- Mg2Al2Te2S3 (space group P-3m1), Li on Mg's site: r2SCAN+rVV10, against HSE06's band edges defect's acceptor level, above the valence-band top 0.46 eV, defect's deepest level, from the nearer band edge 0.46 eV, peak energy of the acceptor's emission 1.84 eV, defect's classical barrier to capture 1.28 eV
- PbCu4Au3O12 (space group Im-3): HSE06 computed band gap 0.25 eV
- Ag4ZrSnS6 (space group P3): r2SCAN density 5.33 g/cm³, energy above competing phases 20 meV/atom, cohesive energy 3.81 eV/atom
- spinel MnV2O4: r2SCAN bulk modulus 177 GPa